Task: estimate the rVV10 result for C<sub>18</sub>H<sub>16</sub>O<sub>2</sub> (P2<sub>1</sub>/c, No. 14) (remark: doubtful: the cell isn't fully relaxed).
Answer: volume per atom 8.7 Å³/atom